First-principles data

- (001) RhPt$_{3}$In surface [Cmcm], 5.9 Å film: HSE06 (remark: doubtful) D(E) averaged from about 0.2 eV below to about 0.2 eV above E$_{F}$ 0.622 states/eV per atom
- YIrSi [Pnma], (010) surface, 4.2 Å film: PBEsol D(E) averaged from about 0.2 eV below to about 0.2 eV above E$_{F}$ 0.829 states/eV per atom
- VRh$_{5}$, (010) thin film, about 11 Å thick, with Ir for the outermost Rh: r2SCAN D(E) averaged from about 0.2 eV below to about 0.2 eV above E$_{F}$ 0.923 states/eV per atom
- (10-10) Ti$_{6}$CuTe$_{2}$ surface [P-62m], 12.2 Å film: r2SCAN D(E) averaged from about 0.2 eV below to about 0.2 eV above E$_{F}$ 1.350 states/eV per atom
- (110) Heusler ScPd$_{2}$Ga surface, 11.1 Å film: r2SCAN D(E) averaged from about 0.2 eV below to about 0.2 eV above E$_{F}$ 0.549 states/eV per atom
- (101) RhCu$_{5}$ surface [P4/mmm], 10.0 Å film: BLYP D(E) averaged from about 0.2 eV below to about 0.2 eV above E$_{F}$ 0.610 states/eV per atom
- (11-20) MoCrC surface [P3m1], 7.3 Å film: TASK D(E) averaged from about 0.2 eV below to about 0.2 eV above E$_{F}$ 0.745 states/eV per atom
- WRh$_{8}$ [I4/mmm]: LDA D(E) averaged from about 0.2 eV below to about 0.2 eV above E$_{F}$ 0.990 states/eV per atom
- (110) Rh$_{3}$PtAl$_{4}$ surface [P4/mmm], 10.4 Å film: PBEsol D(E) averaged from about 0.2 eV below to about 0.2 eV above E$_{F}$ 0.393 states/eV per atom
- (11-20) LaYSeS surface [R3m], 12.1 Å film: r2SCAN D(E) averaged from about 0.2 eV below to about 0.2 eV above E$_{F}$ 0.477 states/eV per atom
- TiNiAl2, (001) film, about 12 Å thick (on the ordered crystal's own axes), with Ge for the outermost Al: r2SCAN D(E) averaged from about 0.2 eV below to about 0.2 eV above E$_{F}$ 0.698 states/eV per atom
- manganese aluminum [P4/mmm]: rVV10 D(E) averaged from about 0.2 eV below to about 0.2 eV above E$_{F}$ 0.553 states/eV per atom, Fermi velocity averaged over the Fermi surface 4.644 10⁵ m/s, spin polarization near E$_{F}$ -37.58 %, largest single-site spin moment (m$_{max}$) 2.193 Bohr magnetons [expt.: MnAl (τ, P4/mmm): ordered moment 1.94 μB (for Mn)]
- (100) nickel disulphide surface [Pnnm], 13.6 Å film: r²SCAN+rVV10 D(E) averaged from about 0.2 eV below to about 0.2 eV above E$_{F}$ 0.762 states/eV per atom
- (11-20) CoCuIn$_{3}$ surface [P3m1], 4.4 Å film: LDA (remark: doubtful) D(E) averaged from about 0.2 eV below to about 0.2 eV above E$_{F}$ 0.745 states/eV per atom
- HfTa4Si3 [I4/mcm], (100) surface, 10.0 Å film: HSE06 D(E) averaged from about 0.2 eV below to about 0.2 eV above E$_{F}$ 0.542 states/eV per atom
- (11-20) Ti$_{2}$Co$_{3}$Al$_{2}$ surface [R3m], 6.9 Å film: PBEsol (remark: doubtful: the cells may differ in a second way, such as a distortion that only some of them made, so their differences needn't come from the stated change) D(E) averaged from about 0.2 eV below to about 0.2 eV above E$_{F}$ 0.989 states/eV per atom
- (010) TaIr$_{5}$ surface [Cmmm], 17.4 Å film: LDA D(E) averaged from about 0.2 eV below to about 0.2 eV above E$_{F}$ 0.783 states/eV per atom
- YAu$_{2}$Al$_{2}$ [I4/mmm]: PBEsol D(E) averaged from about 0.2 eV below to about 0.2 eV above E$_{F}$ 0.498 states/eV per atom
- WCuAl [P3$_{1}$12]: r²SCAN+SOC D(E) averaged from about 0.2 eV below to about 0.2 eV above E$_{F}$ 0.548 states/eV per atom
- (110) Ta$_{4}$Mo$_{5}$ surface [I4/mmm], 20.3 Å film: rev-vdW-DF2 D(E) averaged from about 0.2 eV below to about 0.2 eV above E$_{F}$ 0.689 states/eV per atom
- Cr2PdTe6 [P-31m]: HSE06 D(E) averaged from about 0.2 eV below to about 0.2 eV above E$_{F}$ 0.318 states/eV per atom, spin polarization near E$_{F}$ 7.08 %, largest single-site spin moment (m$_{max}$) 3.255 Bohr magnetons
- Pt5Al [P4/mmm], (110) surface, 9.8 Å film: WC D(E) averaged from about 0.2 eV below to about 0.2 eV above E$_{F}$ 1.061 states/eV per atom
- Mg2Rh2Si [P4/mbm], (100) surface, 12.1 Å film: HSE06 D(E) averaged from about 0.2 eV below to about 0.2 eV above E$_{F}$ 0.438 states/eV per atom
- (0001) Nb$_{3}$N$_{2}$ surface [R-3c], 10.3 Å film: r2SCAN D(E) averaged from about 0.2 eV below to about 0.2 eV above E$_{F}$ 0.605 states/eV per atom